Calculated properties

crystal  space group  case  method  remark  result
Ga<sub>3</sub>La<sub>3</sub>Ge  Imm2  -  r2SCAN meta-GGA  -  volume 26.1 Å³ per atom
V<sub>2</sub>Nb<sub>2</sub>SrO<sub>11</sub>  Cm  Zr-on-vanadium substitution (site 1 of 2), on 1 of 4 sublattice sites  vdW-DF2  -  net spin magnetic moment per cell 1 μB; largest local magnetic moment (spin contribution) 0.377 μB
AgCuGa2TeSe3  P1  -  SevenNet-0 (machine-learned potential)  -  polycrystalline transverse sound velocity 1.614 km/s; Debye temperature from elastic constants 183.7 K
In3AsS2  Immm  (001) surface, 11.9 Å film  HSE06 hybrid DFT  doubtful  E<sub>vac</sub> − E<sub>F</sub> 4.52 eV
Zn<sub>4</sub>Ge<sub>4</sub>TeSe<sub>3</sub>  P3m1  -  HSE06 hybrid DFT  doubtful: this method may have relaxed the cell to another structure than the given one  calculated band gap E<sub>g</sub> 0.25 eV
Ba<sub>2</sub>GeP<sub>2</sub>  P2<sub>1</sub>/c  -  HSE06 hybrid DFT  -  calculated maximum gap around the Fermi energy 0.959 eV; calculated HOMO-LUMO energy gap ΔE<sub>HL</sub> 0.959 eV
Hg<sub>3</sub>Cd<sub>4</sub>S<sub>5</sub>Se<sub>2</sub>  Cm  Sb-on-Se substitution (next to 3 Cd and 1 Hg), on 1 of 6 sublattice sites  HSE06 hybrid DFT  -  calculated HOMO-LUMO energy gap ΔE<sub>HL</sub> 0.000 eV
ZrHf<sub>4</sub>S<sub>9</sub>Se  P3m1  neutral Hf interstitial, 60-atom host supercell, chemical potentials taken from the elemental phases  DFT (PBEsol)  doubtful: it includes the strain energy of another functional's geometry  ΔE<sub>f</sub> -1.48 eV